Mg at a substitutional site in diamond cubic Si in No. 227 (charge -1, spin 1/2, about C3v symmetry, nucleus: Si with 3 Si at 2.32 to 2.33 Å and 1 Mg at 2.66 Å, with the most spin) was studied in r2SCAN on HSE06 geometries, where its net spin within the atom's Voronoi cell equals 0.354 electrons.

Within r2SCAN + Landauer transport, P solute at the Σ9 (114)[1-10] STGB in bcc Mo (substitutional at Mo site, 1.19 solute atoms/nm²) (remark: this method missed its lab check on pure metals' clean boundaries; may not be converged) is found to have a solute contribution to the specific grain boundary resistance of -0.045 fΩ m², an area-normalized resistance of 0.845 fΩ m², an average reflection probability R of 51.0 % and an areal Landauer conductance of 0.6029 ×10¹⁵ S/m².

a single Ag-for-Co substitution 3.0 Å under the mixed Co–Si termination of CoSi(100) was studied in r2SCAN+rVV10 on rescaled rev-vdW-DF2 geometries (remark: the same calculation in rev-vdW-DF2 missed its lab check on pure metals; the slab may have a lower magnetic state; the clean slab may be magnetic), where its energy to replace one cobalt atom with silver, using solid silver and ferromagnetic solid cobalt as reservoirs equals 2.69 eV.

The 13 O atoms (those within 4 Å of the defect) at an O vacancy (charge 0; the missing O was bonded to 1 In, 1 Ga and 1 Zn; nearest metals Zn at 1.5 Å, Ga at 1.6 Å, In at 2.5 Å, Ga at 3.1 Å and Ga at 3.1 Å) in amorphous InGaZnO_x (In/Ga/Zn molar ratio 1/3/2) was studied in r²SCAN (remark: not checked against measurements; a learned potential made the glass), where its mean initial-state O 1s core-level shift (CLS) in binding energy vs. the same atoms without the defect equals 0.01 eV.

Within binary-encounter-Bethe (BEB) theory on Hartree-Fock orbitals with an ωB97M-V threshold, gaseous GaH3(NH3) (name: amminetrihydridogallium) (remark: not checked against measurements) is found to have a σ_ion (total, electron impact, 100 eV) of 7.26 Å², a σ_ion (total, electron impact, 200 eV) of 5.81 Å², a σ_ion (total, electron impact, 500 eV) of 3.57 Å² and a σ_ion (total, electron impact, 1000 eV) of 2.24 Å².

Within CCSD(T)//ωB97X-D3(BJ), the gas-phase dissociative ionization e⁻ + MoMeCl2 → MoMeCl + Cl⁺ + 2 e⁻ (remark: not checked against measurements) is found to have a thermodynamic threshold (T = 0 K) of 16.96 eV.

Within transition-state theory on r2SCAN+rVV10 with PBEsol's prefactor, an isolated Mo atom adsorbed at the B-type ledge of Ru(0001) (triangular microfacet geometry) (remark: this method missed its lab check on barriers; the slab's magnetism may be an artefact; the prefactor is assumed, and may be tenfold off) is found to have a kex,down per path (T = 25 °C) of 18000 s⁻¹, a kex,down per path (T = 100 °C) of 800000 s⁻¹, a kex,down per path (T = 250 °C) of 6.2e+07 s⁻¹ and a kex,down per path (T = 400 °C) of 7e+08 s⁻¹.

Within r2SCAN-D4//ωB97X-D3(BJ), the gas-phase dissociative ionization e⁻ + SnCl2(CO) → SnCl(CO)⁺ + Cl + 2 e⁻ (remark: not checked against measurements) is found to have a thermodynamic threshold (T = 0 K) of 10.87 eV.

Within r2SCAN + T-matrix and Boltzmann transport, Mg on Ga's site in zinc-blende GaSb in F-43m (charge -1, no free-carrier scattering, 1e20 defects/cm³) (remark: this method missed its lab check on dopants that give free carriers) is found to have an average inverse relaxation time for phonon-defect scattering at 0.5 THz (mass term only) of 0.0078 ns⁻¹, an average inverse relaxation time for phonon-defect scattering at 1 THz (mass term only) of 0.16 ns⁻¹, an average inverse relaxation time for phonon-defect scattering at 1.5 THz (mass term only) of 2.1 ns⁻¹, an average inverse relaxation time for phonon-defect scattering at 2 THz (mass term only) of 10 ns⁻¹ and an average inverse relaxation time for phonon-defect scattering at 3 THz (mass term only) of 1.6 ns⁻¹.

The reaction [C4H10O3P]* + Mo(CO)6 → [C4H10O3P]Mo(CO)5* + CO at a full inhibitor layer of butylphosphonic acid (bound by BuPO3H2 + OH* → PC4H10O3* + H2O; 5.4 per nm²), less one molecule per cell, on OH-terminated amorphous Al2O3 (7.2 OH nm⁻²) (cell footprint 1.11 nm², gas pressure set to 10 Pa) was studied in transition-state theory on ωB97M-V//r2SCAN+rVV10 (remark: not checked against measurements; no saddle was found; one patch of a glass that a learned potential made; the products lie above the transition state; the reference layer relaxed to a lower form; the slab has a lower form; with estimated vibrations), where its log10 of the net rate per site in s⁻¹ at 150 °C, ignoring competing reactions equals -13.0, its log10 of the net rate per site in s⁻¹ at 250 °C, ignoring competing reactions equals -10.5 and its log10 of the net rate per site in s⁻¹ at 350 °C, ignoring competing reactions equals -8.8.

An In atom (with a share of the trapped electrons; neighbours O at 2.11, 2.18, 2.49 and 2.52 Å; nearest metal Ga at 2.72 Å; 3.25 Å from the defect) at interstitial H (charge -1; as a hydroxyl; nearest metals Ga at 2.6 Å, Zn at 2.6 Å, Zn at 2.7 Å, In at 3.0 Å and Ga at 3.2 Å) in InGaZnO4 in the amorphous state was studied in LAK on r2SCAN geometries (remark: such values missed their lab check, which had only other elements; a learned potential made the glass; it may ionize in a larger cell; metals trap two of the electrons, and in HSE06 such forms are almost never as stable as charge +1; includes a lasting rearrangement of the glass), where its C_Q (e²qQ/h) of ¹¹⁵In equals -385 MHz and its electric field gradient asymmetry parameter equals 0.70.

the aqueous oxidation of the Si-H bond of Si(SiH3)3-H (a cluster model of silicon) by H2O2 with HCl (one-step oxidation by 1 molar preassociated etchant with 3 added explicit waters) was studied in ωB97M-V/SMD//B3LYP-D4 (remark: this method missed its lab check; the change with temperature is unreliable; probably too high, as this functional overestimates saddles with a long O-O bond), where its free energy of activation ΔG_act (80 °C, max. rise from reactants or any prior minimum) equals 148.5 kJ/mol and its per-bond log10 TST rate (rate in s⁻¹) for 1 M preassociated etchant at T = 80 °C equals -9.1.

*CH3NH2 → *CH2NH2 + *H on theta-CuAl2(001) (Al-terminated) was studied in rev-vdW-DF2 (remark: this method missed its lab check), where its Ea from the adsorbed reactant equals 1.56 eV and its ETS relative to the gas-phase reactant equals 0.44 eV.

the aqueous oxidation of the Si-Si bond of SiH(SiH3)2-SiH3 (a cluster model of silicon) by H2O2 with H3O⁺ (one-step oxidation by 1 molar preassociated etchant with 3 added explicit waters) was studied in LC-ωPBE-D3(BJ)/SMD//B3LYP-D4 (remark: this method missed its lab check), where its ΔG(separated reactants → reactant complex) at 25 °C equals 18.1 kJ/mol, its Gibbs energy of the transition state relative to the separated reactants (2 Si-O bonds form, Si-Si breaks, O-O breaks and 2 H transfers, 25 °C) equals 165.1 kJ/mol and its relative Gibbs energy of the post-reaction complex (25 °C, separated reactants as zero) equals -460.9 kJ/mol.

Within HSE, a Rh-on-Si substitution in 4H-SiC (at a hexagonal (h) Si lattice site, total spin moment 1 μB in the 0 charge state and 2 μB in the -1 charge state) (remark: such barriers missed their lab check, and real ones can be far lower) is found to have a Marcus-theory energy barrier to electron capture, initial charge 0 of 0.37 eV.

Within r2SCAN-D4//PBE0-D3(BJ), the gas-phase reaction SiMe(NMe2)3 + NH3 → Si(NH2)(NMe2)3 + CH4 (remark: not checked against measurements; the barrier from the reactants' complex may be much higher) is found to have a Δ‡H (one step, 298 K, from separated reactants) of 216.2 kJ/mol.